Calculated properties

Calculations on the reaction HCl + AlCl2(PH2)(H2O) → PH3 + AlCl3(H2O) in aqueous solution (un-ionized molecules at 1 M in pure water, without explicit solvation) with DLPNO-CCSD(T)/CBS//B3LYP-D4 plus ωB97M-V/SMD solvation (remark: checked against only a few measurements) yield a Gibbs free energy change for the reaction at 25 °C of -116.0 kJ mol⁻¹.

Calculations on a C atom (bonded to H and 2 C, and to Mo of the surface; C-C 1.43 to 1.45 Å, C-surface Mo 2.53 Å; one of 3 alike) of intact adsorbed benzaldehyde on adsorbate-free Mo(110) (0.89 nm⁻² coverage) with r2SCAN ΔSCF on r2SCAN+rVV10 geometries (remark: not checked against measurements) yield a core-level C 1s binding-energy shift (relative to C bonded to H and 2 C in gaseous benzaldehyde, a mean over 3 such atoms, after adding the adsorbate-free surface's work function) of -1.47 eV, an initial-state part of the C 1s shift (relative to C bonded to H and 2 C in gaseous benzaldehyde, a mean over 3 such atoms, after adding the adsorbate-free surface's work function) of 1.34 eV and a final-state (screening) part of the C 1s shift (relative to C bonded to H and 2 C in gaseous benzaldehyde, a mean over 3 such atoms, after adding the adsorbate-free surface's work function) of -2.81 eV.